DFT results

When the initial uptake of tetrakis(dimethylamido)hafnium after the inhibitor trimethoxy(propyl)silane (100 Pa; a full layer wherever it stays) on W(110) (bare) vs. AlN(0001) (top Al atoms: 75% NH2, 25% NH3) (precursor gas at 10 Pa) is calculated with transition-state theory on r2SCAN+rVV10 (no better than guessing on published processes) (remark: this method missed its lab check on sticking probabilities; first steps on ideal surfaces, not a film's selectivity; this approach missed its lab check on selectivity), the lg of the substrate-to-substrate uptake rate ratio, W(110) divided by AlN, T = 150 °C is -7.4.